Calculations on a C vacancy near the interface of SiO2 on 4H-SiC(1-100) (2.0 Å into the 4H-SiC from interface 1, at a site bonded to 4 Si) with TASK (remark: one site in one model; the defect moves or rebonds away from this site; the same calculation in HSE06 missed its lab check) yield a (+1/0) charge transition level above the VBM of 4H-SiC of 1.60 eV.